monoclinic HfO$_{2}$, Li–Y defect pair ($\mathrm{Li_{i}}$–$\mathrm{Y_{Hf}}$), charge -1, spin 1/2, about C1 symmetry, nucleus: O with 4 Hf at 2.11 to 2.25 Å, 2.14 Å from the atom with the most spin by HSE06 hybrid DFT (remark: this charge is never the stable one) → smallest-magnitude principal value of the ¹⁷O hyperfine tensor 2.48 MHz, oxygen-17 hyperfine interaction tensor eigenvalue with the middle absolute value 4.13 MHz, ¹⁷O A-tensor eigenvalue of largest magnitude -17.7 MHz, core-polarization contribution to the ¹⁷O isotropic hyperfine coupling constant 3.94 MHz